Computed values

[r2SCAN+rVV10] amorphous HfO2 with 6.7 OH per nm², HfCl4 adsorbed on a full inhibitor layer of 1,2-ethanedithiol (bound by ethanedithiol + OH* → C2H5S2* + H2O; 3.3 per nm²), 1.19 nm² cell (remark: one patch of a glass that a learned potential made): shortest distance from the molecule's Hf to an inhibitor's S = 2.79 Å, precursor Hf height relative to the top of the undisturbed layer (highest heavy atom) = 0.9 Å, net molecular charge in the adsorbed state (Bader partitioning) = -0.16 e